DFT results

WC run on Tl2PtBr5Cl [I4mm] finished: electron band mass = 0.37 m0
DD-RSH-CAM run on MgZnTe₂ [P4̄m2, No. 115], 3/3 superlattice finished: computed band gap = 3.05 eV
HSE06 run on Ga₇P₅As₂ [R3m, No. 160], in the unit cell of Al₇P₅As₂ finished: computed direct band gap = 1.936 eV
r2SCAN run on Ga₃Al₂PAs₄ [R3m, No. 160], in the unit cell of In₃Al₂PAs₄ (remark: without LO-TO splitting) finished: highest-frequency Γ mode without LO–TO splitting = 331 cm-1